Calculated properties

compound & space group & functional & (ρλ)_c [10⁻¹⁶ Ω m²] \\
\hline
Mo1 N1 V1 & I4₁md & DFT (r2SCAN) & 15.00 \\